DFT results

Task: estimate the r2SCAN+rVV10 result for monoclinic (NO)(CO₂)(BF₄) [No. 8].
Answer: volume 12 Å³ per atom